DFT results

At the DFT (r2SCAN) level, the (001) surface of TiTaC2 (space group P4/mmm) shows a surface energy of 1.74 J/m2.
According to DFT (r2SCAN), the (1 0 1) surface plane of Ga6 La4 O15 (space group Ima2, orthorhombic) has a surface energy of 1.17 J/m2.